First-principles data

| compound | symmetry | functional | remark | E_form [eV per atom] | measured |
|---|---|---|---|---|---|
| tetragonal Al2SiS | I-42d | MS2 | doubtful: it includes the strain energy of another functional's geometry | -0.47 | - |
| Ti3S5Se | Cm | r²SCAN+D3(BJ) | - | -1.54 | - |
| orthorhombic LaWO4 | Cmmm | RPA@r²SCAN | doubtful: it includes the strain energy of another functional's geometry | -2.57 | - |
| CSi9 | Imm2 | PET-OMAD-S (machine-learned potential) | - | 0.09 | - |
| tetragonal YTi2Ru3 | P4/mmm | LDA | - | -0.56 | - |
| monoclinic Ag5H3F2 | C2/m | r²SCAN+SOC | doubtful: it includes the strain energy of another functional's geometry | -0.33 | - |
| hexagonal tantalum nitride | P-62m | r2SCAN | - | -1.36 | TaN (phase not stated): formation enthalpy = -58.2 kcal/mol (298 K) |
| trigonal Zr2TiSe3Te3 | P3m1 | HSE06 | doubtful: it includes the strain energy of another functional's geometry | -1.22 | - |
| rhombohedral Ni3Se4O2 | R3 | HSE06 | doubtful: it includes the strain energy of another functional's geometry | -0.28 | - |
| rhombohedral BaSr2Mn2O8 | R3m | r2SCAN | - | -2.54 | - |
| Al3Au4Zn | P4/mmm | PBEsol+D3(BJ) | doubtful: it includes the strain energy of another functional's geometry | -0.30 | - |
| hexagonal ZrCuSn | P63mc | r2SCAN | - | -0.43 | - |
| orthorhombic TiZnSi | Cmcm | PBEsol | - | -0.41 | - |
| orthorhombic BaYZn4 | Immm | vdW-DF3-opt2 | - | -0.27 | - |
| tetragonal Ca2La4Mn2ON | I4/mmm | r2SCAN | - | -0.86 | - |
| orthorhombic Ca3MgF8 | Immm | TM | - | -3.84 | - |
| trigonal ordered Si0.4375Ge0.5625 | P3m1 | r²SCAN+rVV10 | doubtful: it includes the strain energy of another functional's geometry | 0.03 | - |
| cubic CsRbZnTe | F-43m | PBEsol+D3(BJ) | - | -0.48 | - |
| orthorhombic Ta2MoSi6 | C222 | MS-B86bl | - | -0.42 | - |
| Zr2NiSi2 | P4/mbm | r2SCAN | - | -0.84 | - |
| triclinic ZnCd5S4Te2 | P1 | PET-MAD-S 1.6 (machine-learned potential) | - | -0.73 | - |
| monoclinic Sn2Te5 | C2/m | r²SCAN+SOC | doubtful: it includes the strain energy of another functional's geometry | -0.09 | - |
| hexagonal ZrC2 | P6/mmm | r2SCAN | - | 0.67 | - |
| tetragonal TiCu3Ga4 | P4/mmm | HSE06 | - | -0.18 | - |
| LaIrGe2Si | I4mm | optB88-vdW | - | -0.74 | - |
| triclinic NbS2F2 | P-1 | SevenNet-l3i5+D3(BJ) (machine-learned potential) | - | -1.89 | - |
| orthorhombic InGa3Al2P6 | Pmm2 | LDA | - | -0.42 | - |
| Mo4Al3 | P6/mmm | LDA | - | -0.13 | - |
| tetragonal AgCuAlGaTe4 | I-4 | r2SCAN | - | -0.36 | - |
| TiW2Ru | Immm | AM05 | - | -0.17 | - |
| tetragonal AgNi2AlO4 | I-42m | r²SCAN+rVV10 | doubtful: the run may have ended in a false, metastable or unconverged electronic or spin state | -1.41 | - |
| Ba8SbAs3 | Amm2 | r²SCAN+SOC | - | -1.06 | - |